First-principles data

transition-state theory on optB88-vdW//r2SCAN+rVV10 gives the reaction [C5HF6O2]* + Mo(CO)6 → [C5HF6O2]Mo(CO)5* + CO at a full inhibitor layer of hexafluoroacetylacetone (enol) (bound by Hhfac → C5HO2F6* + ½ H2; 2.6 per nm²) on bare Mo(110) (1.54 nm² cell, gas at 10 Pa) (remark: not checked against measurements; a higher saddle may lie on the way; an unconfirmed saddle; with estimated vibrations) a log10 k_fwd (k_fwd in s⁻¹, adsorbed reactant) at 250 °C of -21.1.